Calculated properties

Task: estimate the DFT (r2SCAN) result for CuMoN₂ in #194.
Answer: formation energy from the elements -0.13 eV/atom